Calculated properties

Task: estimate the LAK on r2SCAN geometries result for a Zn atom (bonded to 3 O and 1 H; to 4 O without the defect; 1.68 Å from the defect) at an O vacancy holding one H (charge +1; as H on metal; the missing O was bonded to 4 Zn; nearest metals Zn at 2.0 Å, Zn at 2.0 Å, Zn at 2.9 Å, Zn at 2.9 Å and Zn at 3.3 Å) in amorphous multicomponent oxide with In, Ga and Zn cations in a mole ratio of 1:3:6 (remark: such values missed their lab check; a learned potential made the glass).
Answer: C_Q (e²qQ/h) of ⁶⁷Zn 19.9 MHz

Task: estimate the r²SCAN result for a Zn atom (bonded to 3 O; to 4 O without the defect; 2.26 Å from the defect) at an O vacancy holding one H (charge -1; as H on metal; the missing O was bonded to 1 In and 3 Zn; nearest metals Zn at 1.5 Å, Zn at 1.9 Å, In at 2.2 Å, Zn at 2.7 Å and Zn at 2.9 Å) in amorphous In-Zn oxide (In:Zn = 1:3) (remark: such values missed their lab check; a learned potential made the glass; it may ionize in a larger cell; metals trap two of the electrons, and in HSE06 such forms are almost never as stable as charge +1).
Answer: C_Q (e²qQ/h) of ⁶⁷Zn 45.1 MHz and quadrupolar asymmetry 0.56

Q: What does LAK on r2SCAN geometries give for a Zn atom (bonded to 5 O; 2.81 Å from the defect) at interstitial H (charge +1; as a hydroxyl; nearest metals Zn at 2.3 Å, Zn at 2.4 Å, Zn at 2.5 Å, Zn at 2.5 Å and Zn at 2.8 Å) in a-InZnO (In:Zn = 1:5) (remark: such values missed their lab check; a learned potential made the glass)?
A: The C_Q (e²qQ/h) of ⁶⁷Zn is 17.0 MHz.

Q: What does LAK on r2SCAN geometries give for a Zn atom (bonded to 4 O at 1.89 to 2.05 Å) in a-InZnO (In:Zn = 1:2) (defect-free, quenched sample 5) (remark: such values missed their lab check; a learned potential made the glass)?
A: The C_Q (e²qQ/h) of ⁶⁷Zn is -22.2 MHz.

Q: What does HSE06 on r2SCAN geometries give for a Zn atom (bonded to 4 O; 2.28 Å from the defect) at interstitial H (charge -1; as a hydroxyl; nearest metals Zn at 2.3 Å, Ga at 2.6 Å, In at 2.7 Å, In at 2.7 Å and In at 2.8 Å) in amorphous multicomponent oxide with In, Ga and Zn cations in a mole ratio of 1:2:1 (remark: such values missed their lab check; a learned potential made the glass; metals trap two of the electrons, and in HSE06 such forms are almost never as stable as charge +1; includes a lasting rearrangement of the glass)?
A: The C_Q (e²qQ/h) of ⁶⁷Zn is 16.4 MHz.

Q: What does r²SCAN give for a Zn atom (bonded to 4 O; 3.82 Å from the defect) at an O vacancy holding one H (charge +1; as H on metal; the missing O was bonded to 2 In and 2 Zn; nearest metals Zn at 2.0 Å, In at 2.1 Å, In at 2.1 Å, Ga at 3.7 Å and Ga at 3.7 Å) in amorphous multicomponent oxide with In, Ga and Zn cations in a mole ratio of 5:1:6 (remark: such values missed their lab check; a learned potential made the glass; includes a lasting rearrangement of the glass)?
A: The C_Q (e²qQ/h) of ⁶⁷Zn is 18.8 MHz and the quadrupolar asymmetry is 0.67.

Q: What does HSE06 on r2SCAN geometries give for a Zn atom (bonded to 5 O; 3.25 Å from the defect) at an O vacancy holding two H (charge 0; as two H on metals; the missing O was bonded to 3 In and 1 Zn; nearest metals In at 2.0 Å, Zn at 2.1 Å, In at 2.2 Å, In at 2.3 Å and Zn at 3.6 Å) in amorphous In-Ga-Zn oxide (In:Ga:Zn = 2:1:2) (remark: such values missed their lab check; a learned potential made the glass; the sign means little, as η is near 1)?
A: The C_Q (e²qQ/h) of ⁶⁷Zn is -16.7 MHz.

Q: What does HSE06 on r2SCAN geometries give for a Zn atom (bonded to 6 O; 3.73 Å from the defect) at an O vacancy holding one H (charge -1; as H on metal; the missing O was bonded to 2 Ga and 2 Zn; nearest metals Ga at 1.1 Å, Ga at 1.7 Å, Zn at 2.3 Å, Zn at 2.4 Å and Zn at 3.5 Å) in a-GaZnO (Ga:Zn = 1:1) (remark: such values missed their lab check; a learned potential made the glass; metals trap two of the electrons)?
A: The C_Q (e²qQ/h) of ⁶⁷Zn is 18.7 MHz.

Q: What does r²SCAN give for a Zn atom (bonded to 4 O; 3.76 Å from the defect) at an O vacancy holding one H (charge -1; as H on metal; the missing O was bonded to 3 In; nearest metals In at 2.1 Å, In at 2.6 Å, In at 2.6 Å, Ga at 2.6 Å and Ga at 3.1 Å) in amorphous multicomponent oxide with In, Ga and Zn cations in a mole ratio of 2:1:3 (remark: such values missed their lab check; a learned potential made the glass; the structure isn't a minimum in HSE06; it may ionize in a larger cell; metals trap two of the electrons, and in HSE06 such forms are almost never as stable as charge +1)?
A: The C_Q (e²qQ/h) of ⁶⁷Zn is 15.0 MHz and the quadrupolar asymmetry is 0.53.

Q: What does LAK on r2SCAN geometries give for a Zn atom (bonded to 4 O at 1.90 to 1.99 Å) in amorphous multicomponent oxide with In, Ga and Zn cations in a mole ratio of 5:1:3 (defect-free, quenched sample 6) (remark: such values missed their lab check; a learned potential made the glass)?
A: The C_Q (e²qQ/h) of ⁶⁷Zn is -16.2 MHz.

Task: estimate the r²SCAN result for a Zn atom (bonded to 5 O; 3.76 Å from the defect) at an O vacancy holding one H (charge -1; as H on metal; the missing O was bonded to 1 Ga and 3 Zn; nearest metals Zn at 1.8 Å, Zn at 1.9 Å, Ga at 2.3 Å, Zn at 2.4 Å and Zn at 3.3 Å) in amorphous Ga-Zn oxide (Ga:Zn = 1:2) (remark: such values missed their lab check; a learned potential made the glass; metals trap two of the electrons, and in HSE06 such forms are almost never as stable as charge +1; includes a lasting rearrangement of the glass).
Answer: C_Q (e²qQ/h) of ⁶⁷Zn -12.0 MHz and quadrupolar asymmetry 0.54

Q: What does r²SCAN give for a Zn atom (bonded to 4 O; 3.74 Å from the defect) at an O vacancy (charge +2; the missing O was bonded to 1 Ga and 3 Zn; nearest metals Zn at 1.8 Å, Zn at 2.1 Å, Zn at 2.3 Å, Ga at 2.5 Å and Zn at 3.2 Å) in a-GaZnO (Ga:Zn = 1:5) (remark: such values missed their lab check; a learned potential made the glass)?
A: The C_Q (e²qQ/h) of ⁶⁷Zn is 15.9 MHz and the quadrupolar asymmetry is 0.63.

Task: estimate the HSE06 on r2SCAN geometries result for a Zn atom (bonded to 4 O; 2.87 Å from the defect) at interstitial H (charge +1; as a hydroxyl; nearest metals Ga at 2.4 Å, Ga at 2.4 Å, Ga at 2.8 Å, Zn at 2.9 Å and Ga at 3.0 Å) in amorphous multicomponent oxide with In, Ga and Zn cations in a mole ratio of 1:4:1 (remark: such values missed their lab check; a learned potential made the glass).
Answer: C_Q (e²qQ/h) of ⁶⁷Zn 25.9 MHz

Q: What does LAK on r2SCAN geometries give for a Zn atom (with a share of the trapped electrons; neighbours O at 1.97, 1.99 and 2.21 Å; nearest metal Ga at 2.34 Å; 2.04 Å from the defect) at an O vacancy (charge 0; the missing O was bonded to 1 In, 1 Ga and 2 Zn; nearest metals Ga at 1.7 Å, Zn at 2.0 Å, In at 2.4 Å, Zn at 2.5 Å and Ga at 3.2 Å) in amorphous multicomponent oxide with In, Ga and Zn cations in a mole ratio of 3:2:1 (remark: such values missed their lab check; a learned potential made the glass)?
A: The C_Q (e²qQ/h) of ⁶⁷Zn is 27.9 MHz and the quadrupolar asymmetry is 0.56.

Q: What does LAK on r2SCAN geometries give for a Zn atom (bonded to 5 O; 3.89 Å from the defect) at an O vacancy holding two H (charge +2; as one H on metal and a hydroxyl; the missing O was bonded to 4 In; nearest metals In at 1.9 Å, In at 2.0 Å, In at 2.4 Å, In at 2.6 Å and In at 3.3 Å) in a-InZnO (In:Zn = 2:1) (remark: such values missed their lab check; a learned potential made the glass; includes a lasting rearrangement of the glass)?
A: The C_Q (e²qQ/h) of ⁶⁷Zn is 23.5 MHz.

Task: estimate the LAK on r2SCAN geometries result for a Zn atom (bonded to 3 O and 1 H; to 4 O without the defect; 1.89 Å from the defect) at an O vacancy with one H 3.4 Å away (charge -1; as H on metal; the missing O was bonded to 1 Ga and 3 Zn; the metals nearest to the vacant site are Zn at 1.5 Å, Ga at 1.6 Å, Zn at 2.8 Å, Zn at 3.3 Å and Zn at 3.4 Å) in amorphous multicomponent oxide with In, Ga and Zn cations in a mole ratio of 1:1:2 (remark: such values missed their lab check; a learned potential made the glass; metals trap two of the electrons, and in HSE06 such forms are almost never as stable as charge +1).
Answer: C_Q (e²qQ/h) of ⁶⁷Zn 29.6 MHz

Q: What does LAK on r2SCAN geometries give for a Zn atom (bonded to 4 O at 1.92 to 2.05 Å) (the higher in coupling of 2 such) in amorphous multicomponent oxide with In, Ga and Zn cations in a mole ratio of 1:1:4 (defect-free, quenched sample 5) (remark: such values missed their lab check; a learned potential made the glass)?
A: The C_Q (e²qQ/h) of ⁶⁷Zn is 13.9 MHz.

Q: What does r2SCAN with semicore states give for a Zn atom (bonded to 4 O at 1.94 to 2.10 Å) in a-GaZnO (Ga:Zn = 2:1) (defect-free, quenched sample 6) (remark: such values missed their lab check; a learned potential made the glass)?
A: The C_Q (e²qQ/h) of ⁶⁷Zn is 21.3 MHz.